DFT results

BiSbSe3 (Cm); HSE06+D3; excess enthalpy over a mechanical mixture of P-3m1 Bi2Se3 and P-3m1 Sb2Se3: -3.138 meV/atom